Calculated properties

trigonal Sn<sub>4</sub>TiS<sub>4</sub>Se<sub>6</sub> in P3m1 | rev-vdW-DF2 (remark: doubtful: the gap is so narrow that the bands may be inverted) | average electron effective mass 0.64 m₀
chalcopyrite silver gallium sulfide, ε<sub>biax</sub> = -0.8% in the (100) plane | SG4 | average electron effective mass 0.14 m₀
C16H22Br6F2N2Si in P-1 | DFT-LDA | average electron effective mass 2.42 m₀
monoclinic ZrSn<sub>2</sub>S<sub>4</sub>Se<sub>2</sub> in C2/m | r2SCAN+D3(BJ) | average electron effective mass 0.83 m₀
Rb2Na2Pb4SbAs3 in Cm, +2% biaxial strain in the (001) plane, other dimensions held | r2SCAN meta-GGA | average electron effective mass 0.23 m₀
tetragonal Sr<sub>4</sub>Zr<sub>3</sub>TiO<sub>12</sub> (strontium zirconium titanium oxide) in P4/mmm, P = 2 GPa | DFT (PBEsol) | average electron effective mass 0.68 m₀
Bi1 La1 O6 Sc2 in Pmn2₁ | DFT (PBEsol) (remark: doubtful) | average electron effective mass 1.06 m₀
monoclinic BaCdTiSe<sub>4</sub> (barium cadmium titanium selenide) in P2<sub>1</sub>/m, ε<sub>biax</sub> = -1% in the (100) plane | EV93 (remark: doubtful) | average electron effective mass 2.69 m₀